| formula | case | functional | remark | equilibrium charge state for E_F at E_V of β-Ga2O3 [e] | thermodynamically stable charge state with Fermi level at the conduction band edge of β-Ga2O3 [e] |
|---|---|---|---|---|---|
| interstitial H near the interface of amorphous SiO2 on β-Ga2O3(-201) | 1.6 Å into the amorphous SiO2 from interface 2, bonded to 1 O at charge +1, bonded to 1 Ga at charge -1 | HSE06 | one site in one model; shallow levels aren't counted; its depth differs with its charge | 1 | -1 |
| near-interface V_O–N defect in the a-Al2O3/β-Ga2O3(-201) stack | in the amorphous Al2O3, 1.1 Å away from interface 1 | HSE06 | one site in one model; shallow levels aren't counted; a more oxidized form may be more stable | 3 | -1 |